First-principles data

HISS run on Y3Sc2AlN6 (C2/m), (010) surface, 14.7 Å film finished: calculated smallest direct gap = 1.813 eV
HISS run on CdGaNO(100) (Pca21), film 11.6 angstroms in thickness finished: calculated smallest direct gap = 2.480 eV